1. orthorhombic Al₂Ga₃AsSb₄ (space group Imm2, #44), +1.5% uniaxial strain along [010]: HSE06 hybrid DFT calculated minimum direct band gap 0.895 eV, E_strained − E_unstrained 1.764 meV per atom, uniaxial stress (+ tensile, − compressive) 1.344 GPa
2. orthorhombic Si₂GeSn (space group Pmm2, #25): HISS (remark: doubtful) calculated minimum direct band gap 0.391 eV
3. trigonal IrNaCs₂Cl₆ (space group P3̄m1, #164): HSE06 hybrid DFT calculated minimum direct band gap 3.684 eV
4. monoclinic GaAlTe₃ (space group Cc, #9), +2% biaxial strain in the (100) plane, other dimensions held: HSE12s calculated minimum direct band gap 1.365 eV, E_strained − E_unstrained 4.453 meV per atom, half-trace of the in-plane stress tensor (compression negative) 1.032 GPa
5. monoclinic Ge₃S₂Se (space group C2/c, #15): HSE06 hybrid DFT calculated minimum direct band gap 0.175 eV
6. chalcostibite copper antimony disulfide: TM calculated minimum direct band gap 0.822 eV; vs experimental value: smallest direct gap = 1.6 eV (300 K, optical absorption)
7. cubic AlYF₆ (space group Fm3̄m, #225), on the lattice of YGaF6: DD-r2SCANH calculated minimum direct band gap 13.56 eV
8. In3P2Sb (space group Imm2): HISS calculated minimum direct band gap 0.910 eV